Simulation summary

amorphous GeSiSbTe (atomic ratio Ge:Si:Sb:Te = 6:23:6:65) by r2SCAN+rVV10 (remark: a learned potential made the glass) → mass per unit volume 4.752 g cm⁻³, E-modulus 18.8 GPa, mean coordination number ⟨r⟩ 2.67, average bond distance 2.605 Å, formation energy per atom (E_form) 0.0222 eV per atom
amorphous Al56Si44 oxynitride with 14% N by r2SCAN+rVV10 (remark: a learned potential made the glass) → mass per unit volume 2.806 g cm⁻³, E-modulus 127 GPa, mean cation coordination number 4.24, average bond distance 1.750 Å, formation energy per atom (E_form) -2.76 eV per atom
amorphous Ti–W–Nb–O (20.1 at.% Ti, 6.7 at.% W, 3.7 at.% Nb and 69.5 at.% O) by r2SCAN+rVV10 (remark: a learned potential made the glass) → mass per unit volume 4.709 g cm⁻³, E-modulus 85.8 GPa, mean cation coordination number 5.45, average bond distance 1.917 Å, formation energy per atom (E_form) -2.94 eV per atom
amorphous GeTeSe (atomic ratio Ge:Te:Se = 37:29:34) by r2SCAN+rVV10 (remark: a learned potential made the glass) → mass per unit volume 4.786 g cm⁻³, E-modulus 19.2 GPa, mean coordination number ⟨r⟩ 2.74, average bond distance 2.516 Å, formation energy per atom (E_form) -0.0729 eV per atom